Computed values

## substitutional C on an O site near the amorphous SiO2/amorphous InGaZnO4 interface, 2.5 Å into the a-InGaZnO4 from interface 2
HSE06 results
remark: one site in one model; a metastable level; the glass itself may hold the carrier; includes a wider rearrangement of the stack; an unsure charge correction; its depth differs with its charge; this method missed its lab check
trap energy E_T − E_V for the +3/+2 transition, with respect to the a-InGaZnO4 valence band: 1.78 eV

## O_i near the a-HfO2/a-InGaZnO4 interface, layer: amorphous HfO2, distance from interface 2: 5.5 Å, bonded atoms: 2 Hf + 1 O (charge +2), 3 Hf (charge -2)
TASK results
remark: one site in one model; a metastable level in HSE06; the glass itself may hold the carrier; not converged with the cell's size; its depth differs with its charge; the same calculation in HSE06 missed its lab check
trap energy E_T − E_V for the -1/-2 transition, with respect to the a-InGaZnO4 valence band: 0.93 eV

## O vacancy with added N near the amorphous Al2O3/amorphous InGaZnO4 interface, 1.6 Å into the a-InGaZnO4 from interface 2
HISS results
remark: one site in one model; includes a wider rearrangement of the stack; an unsure charge correction; the same calculation in HSE06 missed its lab check
trap energy E_T − E_V for the +5/+4 transition, with respect to the a-InGaZnO4 valence band: 2.18 eV